First-principles data

NbNiSi [F-43m] / r²SCAN (remark: doubtful) / density of states N(E) averaged over approximately E_F ± 0.4 eV: 0.791 states/eV per atom